{"compound": "NaMoSO", "space_group": "R3m", "method": "PBEsol", "electronic density of states near the Fermi level (within about 0.2 eV) [states/eV per atom]": 0.396, "⟨vF⟩ [10⁵ m/s]": 4.579}
{"compound": "Cs2AgAsBr6", "space_group": "P4/mmm, No. 123", "method": "PBEsol", "electronic density of states near the Fermi level (within about 0.2 eV) [states/eV per atom]": 0.134}